| Compound | System | Functional | Remark | E_B(W 4f7/2) (E_F = 0, calibrated to one experimental line) [eV] | W 4f7/2 chemical shift referenced to the substrate's own W 4f7/2 line [eV] | W 4f7/2 CLS in the initial-state approximation, relative to the substrate peak [eV] | Final-state (screening) contribution to the W 4f7/2 binding energy shift from the substrate line [eV] |
|---|---|---|---|---|---|---|---|
| bare W(110) surface | W atom (in Cl3W; bonded to 3 Cl, and to 3 W of the surface) of reacted WCl5 (split into Cl3W (on W) and 2 × Cl (on W)), coverage 0.88 per nm² | r²SCAN ΔSCF on r²SCAN+rVV10 geometries | its lab check passed, but had no case like this; other products may be lower; less sure for a transition metal in a compound | 31.43 | 0.04 | 0.37 | -0.33 |